DFT results

Co at the Σ9 symmetric tilt GB in fcc Ir with boundary plane (221) and tilt axis [1$\bar{1}$0] (substituting for Ir, 4.51 solute atoms per nm²) was studied in r2SCAN + Landauer transport (remark: this method missed its lab check on pure metals' clean boundaries; the functionals differ widely on the added resistance; what a magnetic solute adds depends strongly on the functional; may not be converged), where its specific resistance for spin-up electrons equals 1.89 fΩ m² and its RA of the spin-down channel alone equals 1.58 fΩ m².

The $\mathrm{F_{O}}$-$\mathrm{Si_{Zr}}$ complex in monoclinic zirconium(IV) oxide (charge 0, spin 1/2, on the O site with 4 Zr at a mean 2.21 Å, about C1 symmetry, nucleus: Zr with 7 O at 2.05 to 2.28 Å, 3.43 Å from the atom with the most spin) was studied in r2SCAN on HSE06 geometries (remark: this charge is never the stable one; the isotropic part lacks core polarization; in a test radical the isotropic part was over 25% off the all-electron value), where its axial hyperfine parameter b of ⁹¹Zr (defined by A∥ = a + 2b) equals -1.09 MHz.